Calculated properties

Within r2SCAN, the (11-20) face of Ni2Ga3 (P-3m1) (NSP calculation) is found to have a work function of 4.8 eV.
The (110) surface of Sc3HgS (Pnma) was studied in r2SCAN+rVV10, where its work function equals 3.4 eV.
The (0001) face of Co2Al5 (P6_3/mmc) (NSP calculation) was studied in r2SCAN, where its work function equals 3.7 eV.
The (100) face of Zr8C3O2 (C2/m) was studied in r2SCAN, where its work function equals 4.1 eV.
The (120) face of MgAgAl (Amm2) was studied in r2SCAN, where its work function equals 4.0 eV.
Within r2SCAN, the (21-30) surface of PtIn (P63/mmc) is found to have a work function of 4.3 eV.
The (011) face of TaPt3 (Pmmn) was studied in r2SCAN+rVV10, where its work function equals 5.3 eV.
The (123) face of Ta6Mo5Ni (Immm) (NSP calculation) was studied in r2SCAN, where its work function equals 4.6 eV.